Within r²SCAN, MgZnO2 [P3m1] (+2% biaxial strain in the (0001) plane) is found to have a unit cell dimension a of 3.325 Å, a lattice parameter c of 10.02 Å, a ρ of 4.214 g cm⁻³, a ⟨dNN⟩ of 1.985 Å, a d_min(O–first shell) of 1.977 Å and a maximum distance from O to its first-shell neighbors of 2.010 Å. trigonal Ti2Hf2CN3 [P-3m1] (lattice fixed to that of Hf2Zr2CN3) was studied in OFR2, where its electronic DOS in a window of about ±0.2 eV centered on the Fermi energy equals 0.344 states/eV per atom. Within MACE-MPA-0 (machine-learned potential), rhombohedral Mn2SrBa2O8 [R-3m] (+0.75% (0001) biaxial strain) (remark: without LO-TO splitting) is found to have a highest phonon wavenumber at q = 0 (without LO–TO splitting) of 839 cm⁻¹. Within GGA-PBEsol, tetragonal ZnK2O2 [I4/mmm] is found to have a compression modulus of 34 GPa. Within HSE, HfTaNbC2 [Imm2] is found to have a volume of 14 Å^3/atom. monoclinic GaAl3In2As4Sb2 [Cm] was studied in PBE0+SOC, where its volume equals 27 Å^3/atom. orthorhombic ordered GaAs0.8Sb0.2 [Imm2] was studied in PET-OMat-S (machine-learned potential), where its lowest optical phonon frequency at Γ (imaginary shown as negative) equals 54.01 cm⁻¹. Within r²SCAN, ZrPd2 [I4/mmm] is found to have a formation energy of -0.8 eV atom⁻¹. rhombohedral ordered GaP0.2As0.8 [R3m] was studied in r²SCAN, where its formation energy equals -0.5 eV atom⁻¹. Within HSE, orthorhombic GaPt5 [Cmmm] is found to have an electronic DOS in a window of about ±0.2 eV centered on the Fermi energy of 0.593 states/eV per atom, a polycrystalline shear modulus in the Voigt-Reuss-Hill approximation of 63.01 GPa, a Hill-averaged Young's modulus of 174.5 GPa, a Poisson's ratio (Voigt–Reuss–Hill average) of 0.385, a longitudinal sound velocity vl (polycrystalline) of 4.166 km/s and a transverse elastic wave velocity in the polycrystal of 1.805 km/s. Within WC, monoclinic CoAuNa2O4 [Cm] (+1.5% (100) biaxial strain, out-of-plane dimension fixed) is found to have a largest on-site spin moment of 1.527 μ_B. Within GGA-PBEsol, V2In2N [R-3m] (remark: doubtful: two programs disagree under PBEsol) is found to have a c-axis resistivity scaling figure of merit (ρ0λ) of 11.85 10⁻¹⁶ Ω m². rhombohedral InCdCaNaBr6 [R3] was studied in HSE, where its polycrystalline shear modulus in the Voigt-Reuss-Hill approximation equals 7.61 GPa, its Hill-averaged Young's modulus equals 20.55 GPa, its elastic stiffness constant C11 equals 34.47 GPa, its elastic stiffness constant C12 equals 20.03 GPa, its elastic stiffness constant C13 equals 17.60 GPa and its elastic stiffness constant C33 equals 29.35 GPa. Within r²SCAN, rhombohedral Zn4PtAu2 [R-3m] is found to have an electronic DOS in a window of about ±0.2 eV centered on the Fermi energy of 0.212 states/eV per atom. Within r²SCAN+D3(BJ), monoclinic ZnAsS3 [C2/m] is found to have a computed band-gap energy of 1.9 eV. Within HSEsol, zinc-blende cadmium sulfide is found to have a computed band-gap energy of 2.0 eV. Measurements on it find a band gap of 2.41 eV (cubic). hexagonal CuNaS [P6_3/mmc] was studied in DFT-LDA (remark: doubtful: it includes the strain energy of another functional's geometry), where its formation energy equals -0.7 eV atom⁻¹. Within r²SCAN, FeCoNi2 [P4/mmm] (+2% biaxial strain in the (001) plane) is found to have a unit cell dimension a of 3.551 Å, a lattice parameter c of 3.512 Å, a ρ of 8.704 g cm⁻³, a ⟨dNN⟩ of 2.497 Å, a d_min(Fe–first shell) of 2.497 Å and a maximum distance from Fe to its first-shell neighbors of 2.511 Å. rhombohedral Ge2Bi2Se5 [R3m] was studied in rVV10, where its lowest optical phonon frequency at Γ (imaginary shown as negative) equals 23.31 cm⁻¹. Within WC, monoclinic Pd2ScMg2 [C2/m] is found to have a volume of 17 Å^3/atom. Within r²SCAN, Cs2MgI3Cl [Immm] is found to have an effective mass of electrons of 0.44 m0. monoclinic PbSnTl2Se3 [Cm] was studied in HSE, where its formation energy equals -0.5 eV atom⁻¹. monoclinic ordered Zr0.5Ti0.5Se2 [P2/m] (-2% strain applied along the [010] axis) was studied in rVV10, where its maximum distance from Se to its first-shell neighbors equals 2.707 Å and its average Poisson strain equals 0.487 %. Zr4GaN2S [P-6m2] was studied in r²SCAN, where its room-temperature resistivity equals 37 μΩ-cm. tetragonal bismuth copper oxysulfide [P4/nmm] was studied in MACE-MPA-0 (machine-learned potential), where its formation energy equals -0.8 eV atom⁻¹. tetragonal FeTa5 [P4/mmm] (+2.4% (100) biaxial strain) was studied in PET-OMat-S (machine-learned potential), where its lowest optical phonon frequency at Γ (imaginary shown as negative) equals 55.16 cm⁻¹. tetragonal RuW2Ta2 [I4/mmm] was studied in GGA-PBEsol, where its elastic stiffness constant C33 equals 433.9 GPa, its elastic stiffness constant C44 equals 113.4 GPa, its Drude plasma energy ħω_p averaged over directions equals 4.846 eV, its intraband plasma energy for polarisation parallel to the basal plane equals 5.053 eV, its c-axis Drude plasma frequency equals 4.403 eV and its ρ0λ averaged over transport directions equals 10.70 10⁻¹⁶ Ω m². tetragonal IrZr2 [I4/mmm] was studied in r²SCAN, where its formation energy equals -0.7 eV atom⁻¹. Within r²SCAN, tetragonal SnPbSe2 [P4/mmm] is found to have a lowest optical phonon frequency at Γ (imaginary shown as negative) of -74.87 cm⁻¹. hexagonal rhodium [P6_3/mmc] (+2% (0001) biaxial strain) was studied in DFT-LDA, where its electronic DOS in a window of about ±0.2 eV centered on the Fermi energy equals 1.495 states/eV per atom, its mean magnitude of the group velocity on the Fermi surface equals 4.037 10⁵ m/s, its strain energy equals 19.44 meV per atom and its mean in-plane normal stress in the tension-positive convention equals 10.79 GPa. VSiW [I4mm] was studied in SevenNet-l3i5 (machine-learned potential), where its elastic stiffness constant C44 equals 61.15 GPa, its Poisson's ratio (Voigt–Reuss–Hill average) equals 0.382, its longitudinal sound velocity vl (polycrystalline) equals 5.420 km/s, its transverse elastic wave velocity in the polycrystal equals 2.369 km/s and its θD from the mean sound velocity equals 331.4 K. monoclinic TiWTa2C2 [Pm] was studied in DFT-LDA, where its electronic DOS in a window of about ±0.2 eV centered on the Fermi energy equals 0.314 states/eV per atom.